DFT results

4H-zinc sulfide, -1.5% biaxial strain in the (0001) plane / PBE+D3(BJ) / lowest optical phonon at the zone centre (negative if imaginary): 62.47 cm⁻¹
monoclinic SnCdCu2O4 (C2/m), +1% biaxial strain in the (001) plane / HSE03 / calculated smallest direct gap: 1.505 eV
monoclinic aluminum niobate, +1% uniaxial strain along [100], other dimensions held / HSE06@PBE / calculated band gap: 5.6 eV
tetragonal PZT 50/50 (Pb2ZrTiO6) (P4/mmm), at 3 GPa / PBEsol / lattice constant a: 4.032 Å / lattice constant c: 7.981 Å / density: 8.311 g/cm³ / mean distance to the nearest neighbour: 2.129 Å / mean distance from the Zr site to its 6 nearest neighbours: 2.042 Å
cubic VCaO3 (Pm-3m) / PBE (remark: doubtful) / largest spin moment on one atom: 0.254 μB
NbMoS4 (P-6m2) / rVV10 / volume: 19 Å³/atom
hexagonal MgTl3 (P63/mmc) / PET-OMAD-S (machine-learned potential) / formation energy: 0.0 eV/atom
rhombohedral Zn5Hg2S6Te (R3m) / LDA / shear modulus (Hill average): 21.68 GPa / Young's modulus (Hill average): 59.18 GPa / elastic constant C11: 102.5 GPa / elastic constant C12: 55.43 GPa / elastic constant C13: 53.44 GPa / elastic constant C33: 131.9 GPa